First-principles data

With PET-OMAD-S (machine-learned potential), we obtain for Cu3Pd4Pt (space group #47) an average volume per atom of 13.5 Å^3/atom.
With GGA-PBEsol, we obtain for Co2Ni2SnU (space group #44) (+1.2% biaxial strain in the (100) plane) an average volume per atom of 13.8 Å^3/atom.